DFT results

| formula | case | method | deformation energy of the surface [eV] | deformation energy of the adsorbate [eV] | interaction energy of the deformed adsorbate and surface [eV] | nonlocal dispersion term of the adsorption energy [eV] | zero-point energy change on adsorption [eV] | highest harmonic wavenumber of the adsorbate [cm-1] |
|---|---|---|---|---|---|---|---|---|
| SiH₃Cl on the (0001) face of low-quartz SiO₂ bearing 9.7 geminal silanol groups per nm² | associative (non-dissociative) adsorption at 0.70 nm⁻² | r2SCAN+rVV10 | 0.01 | 0.00 | -0.32 | -0.17 | 0.03 | 2266 |